[DFT-LDA] CsKPH (space group P3m1): calculated band gap = 0.72 eV
[DFT (r2SCAN)] CaAl2O4 (calcium monoaluminate) (space group P21/m), phosphorus replacing oxygen (PO) (site 2 of 4), 12.5% P: mean distance from the doped site to its 4 nearest neighbours = 2.485 Å, change in volume per atom = 21.70 %
[DFT (r2SCAN)] La5YAs6 (space group C2/m): lattice constant a = 7.522 Å, lattice constant b = 13.03 Å, lattice constant c = 7.521 Å, density = 5.893 g/cm³, mean distance to the nearest neighbour = 3.034 Å, β of the conventional cell = 109.5 °
[DFT (r2SCAN)] Zr3Ti2Zn, thin (110)-oriented layer, about 9 Å thick, with V for the outermost Ti: density of states within about 0.2 eV of the Fermi level = 1.156 states/eV per atom
[hybrid DFT (HSE06)] Bi2Te2Se (space group P21/m), (001) surface, 11.9 Å film: surface energy = 0.30 J/m2
[PBEsol+D3] KNaCdSnS4 (space group I-4), (100) surface, 17.4 Å film: ionization energy = 5.97 eV
[rVV10] ordered PtS0.25Se1.75 (space group P3m1), antimony replacing platinum (SbPt) (site 4 of 4), 1 in 12: substitution energy = 0.81 eV
[r²SCAN+D3(BJ)-ATM] RuRh5Al6 (space group Immm), (001) face, 12.6 Å film: density of states within about 0.2 eV of the Fermi level = 0.330 states/eV per atom
[BEEF-vdW] Sc5SbSe4 (space group Immm), (100) surface, 11.0 Å film (remark: doubtful: it includes the strain energy of another functional's geometry): surface energy = 0.36 J/m2
[HSE12s] RhCu2Al4 (space group Cmmm), iron replacing copper (FeCu), 1 in 8: density of states within about 0.4 eV of the Fermi level = 0.208 states/eV per atom, spin polarisation near the Fermi level = 0.74 %
[DFT (PBEsol)] Sc3Cu2Al (space group P4/mmm), (101) surface, 6.1 Å film (remark: doubtful): density of states within about 0.2 eV of the Fermi level = 1.127 states/eV per atom
[DFT (r2SCAN)] LaCoIrGe2 (space group I-4m2), (100) face, 8.2 Å film: surface energy = 1.43 J/m2
[DFT (PBEsol)] CaAlB3O7 (space group Cmme), zinc replacing aluminum (ZnAl), 1 in 4: substitution energy = 5.85 eV
[DFT (r2SCAN)] Ni2Al2Se5 (space group P-3m1) (remark: not the ground state; doubtful: it includes the strain energy of another functional's geometry): formation energy = -0.61 eV/atom
[HSE06+D3] ordered GaSe0.5S0.5 (space group Cm): calculated smallest direct gap = 2.452 eV
[DD-r²SCANH] LaPO4 (lanthanum(III) phosphate) (space group P6222), silicon replacing phosphorus (SiP), 1 in 6: calculated widest gap near the Fermi level = 6.221 eV, calculated gap between filled and empty levels = 2.442 eV, net spin moment of the cell = 1 μB, largest spin moment on one atom = 0.239 μB; vs lab value: undoped LaPO4 (P21/c): band gap 8.7 eV
[hybrid DFT (HSE06)] PtPd3P (space group C2/m), (110) surface, 10.6 Å film: work function = 4.65 eV
[PET-OMat-S (machine-learned potential)] V2MoFe (space group Fm-3m): volume = 13.1 Å³/atom
[DFT (r2SCAN)] BaCu3O4 (space group Cmmm), vanadium replacing copper (site 1 of 2), 1 in 12 (remark: doubtful): substitution energy = -2.33 eV
[MEAM (force field)] Pt8Ni (space group I4/mmm), (001) surface, 3.9 Å film: surface energy = 2.20 J/m2
[optB88-vdW] HfAuCuIn (space group F-43m): density of states within about 0.2 eV of the Fermi level = 0.331 states/eV per atom, mean Fermi velocity = 7.183 10⁵ m/s
[DFT (r2SCAN)] CaCo2SiGe (space group I4mm), neutral germanium-site vacancy (VGe), 25-atom cell: density of states within about 0.4 eV of the Fermi level = 0.586 states/eV per atom
[DFT (r2SCAN)] Ba2Ag2NiO2Se2 (space group I4/mmm), As substituting for Se, 1 in 8 (remark: doubtful): spin polarisation near the Fermi level = -24.27 %
[HISS] B5P2AsSb2 (space group C2), (100) face, 11.5 Å film (remark: doubtful: it includes the strain energy of another functional's geometry): surface energy = 2.20 J/m2
[DFT (PBEsol)] Cu4Si (space group I4/m): formation energy = -0.09 eV/atom
[DFT (PBEsol)] Ge6TeSe5 (space group Cm), (010) face, 5.9 Å film: surface energy = 0.42 J/m2
[BLYP] A-type Y2O3 (space group P-3m1), P substituting for O (6-fold site), 1 in 18 (remark: doubtful: differences from other cells or methods may come from unequal k-meshes, smearings or other settings): largest spin moment on one atom = 0.628 μB
[rMGGAC] RuB (space group P-6m2), Bi substituting for Ru, 1 in 18: density of states within about 0.4 eV of the Fermi level = 0.295 states/eV per atom
[vdW-DF-cx] Cs2PbF6 (space group P-3m1), neutral interstitial lead (Pb_i), 27-atom cell, from the pure elements (remark: doubtful: it includes the strain energy of another functional's geometry): formation energy = -1.10 eV
[optPBE-vdW] Sc4IrPt2Zn (space group R-3m), magnesium replacing scandium (MgSc) (8-fold site), 1 in 16: density of states within about 0.4 eV of the Fermi level = 0.565 states/eV per atom
[BEEF-vdW] Sc6IrCo5 (space group Cmmm), (010) face, 13.1 Å film (remark: doubtful: it includes the strain energy of another functional's geometry): surface energy = 1.84 J/m2
[DFT (PBEsol)] Ti6NiAg3Al2 (space group I4mm): calculated band gap = 0.00 eV